Calculated properties

1. thermal ALD of MoSi2 films on a (10-11)-oriented, Si-terminated hexagonal MoSi2 substrate by successive exposures to MoCl4 and SiH3Cl, doses: 10 Pa for 2 s then 100 Pa for 10 s, with 5 s purges: a mean-field microkinetic model on r2SCAN+rVV10//rev-vdW-DF2 (worse than guessing on published processes) (remark: this model missed its lab check; some by-products' volatility is assumed; saturation is unsure, as dense layers rebuild the surface; self-limited growth, off the film's composition) net Mo growth per cycle (200 °C) 0.86 atoms/nm², net Si growth per cycle (200 °C) 0.57 atoms/nm²